First-principles data

- CsAg2BiCl6 (R3): r2SCAN+rVV10 distance to the next valence band 0.00 eV
- CaMgZnGa (F-43m): r²SCAN interband ε2 (3 eV) 7.0, interband ε2 (5 eV) 5.1
- Rb5BrCl4 (C2/m): r2SCAN+rVV10 distance to the next valence band 0.04 eV
- Y3Ir2Ge3 (Cmcm): r²SCAN reflectance (450 nm) 44 %, reflectance (550 nm) 40 %, reflectance (633 nm) 45 %, reflectance (650 nm) 46 %
- ZnCrF<sub>5</sub> (P2<sub>1</sub>/c): r2SCAN+U shifted to the HSE06 gap refractive index at 589 nm (at 5° from c) 1.54, refractive index at 589 nm (nearly perpendicular to the bc plane) 1.56, refractive index at 589 nm (along b) 1.57
- Rb<sub>3</sub>Pb<sub>2</sub>I<sub>2</sub>Br<sub>5</sub> (I4/mmm): r2SCAN+rVV10 shifted to the HSE06 gap theoretical onset above band gap 0.01 eV, onset of direct absorption at 10 per μm 3.16 eV, direct absorption at 589 nm 0.00 per μm, efficiency of an ideal solar cell 0.5 μm thick by direct absorption 12.1 %
- BaCaCdBi<sub>2</sub> (Cmc2<sub>1</sub>): r2SCAN+rVV10 theoretical band gap 0.42 eV
- C<sub>13</sub>H<sub>9</sub>ClN<sub>2</sub>O<sub>2</sub> (P2<sub>1</sub>): r2SCAN+rVV10 formation energy -0.09 eV/atom